DFT results

Hf2BTe (R-3m), neutral Te vacancy defect (Vac_Te), 28-atom simulation cell
functional: r2SCAN meta-GGA
N(E) within ~0.4 eV of EF: 0.385 states/eV per atom

L12 CrPt3 (Pm-3m), Ir substituting for Cr, 1 in 8
functional: r2SCAN meta-GGA
remark: doubtful
N(E) within ~0.4 eV of EF: 1.182 states/eV per atom
spin polarization around the Fermi energy: 37.45 %
total spin moment per cell: 20.2 Bohr magnetons
maximum atom-resolved spin moment: 3.296 Bohr magnetons

A15 PdV3
functional: MS-PBEl
N(E) within ~0.4 eV of EF: 1.264 states/eV per atom

Sr2CaPt7Si2 (C2/m), neutral Pt vacancy (site 2 of 3), 36-atom cell
functional: HSEsol
N(E) within ~0.4 eV of EF: 0.297 states/eV per atom

Al3Rh2Ir (P4/mmm)
functional: DFT (PBEsol)
N(E) within ~0.4 eV of EF: 0.304 states/eV per atom

In3GaNAs3 (P1), Si substituting for Ga, 1 in 4
functional: r2SCAN-L
N(E) within ~0.4 eV of EF: 0.105 states/eV per atom

In3TiSc12 (P4/mmm)
functional: AM05
N(E) within ~0.4 eV of EF: 1.453 states/eV per atom

GaCu4Y (Cmmm), neutral Ga on the Cu site (Ga_Cu) (8-fold site), 36-atom simulation cell
functional: r2SCAN meta-GGA
N(E) within ~0.4 eV of EF: 0.447 states/eV per atom

Ni4GeSi3 (Pmn21)
functional: HISS
N(E) within ~0.4 eV of EF: 0.193 states/eV per atom

Hf4RhAu (P4/mmm), neutral Hf vacancy (12-fold site), 24-atom cell
functional: r2SCAN meta-GGA
N(E) within ~0.4 eV of EF: 0.784 states/eV per atom

Mo2Nb2TaSi10 (Fmmm), neutral Nb on the Mo site (Nb_Mo), 45-atom simulation cell
functional: r2SCAN meta-GGA
N(E) within ~0.4 eV of EF: 0.262 states/eV per atom

PtPd9Ag2 (P4/mmm), neutral Ag-on-Pd antisite (site 2 of 4), 24-atom cell
functional: HSE06 hybrid DFT
N(E) within ~0.4 eV of EF: 0.868 states/eV per atom

VZn2Ga (P4/mmm)
functional: HSE06 hybrid DFT
N(E) within ~0.4 eV of EF: 0.231 states/eV per atom

Al2Cu4NiTi (Pmmm), neutral Ni on the Al site (Ni_Al) (next to 2 Al, 8 Cu and 2 Ti), 32-atom simulation cell
functional: SCAN+rVV10
N(E) within ~0.4 eV of EF: 0.575 states/eV per atom

Sn3InAg12 (P4/mmm), neutral Ag vacancy defect (Vac_Ag) (site 3 of 5), 32-atom simulation cell
functional: HSE06 hybrid DFT
N(E) within ~0.4 eV of EF: 0.294 states/eV per atom

Al2Ti (P63/mmc), neutral Al vacancy defect (Vac_Al) (site 2 of 2), 36-atom simulation cell
functional: HSEsol
N(E) within ~0.4 eV of EF: 0.448 states/eV per atom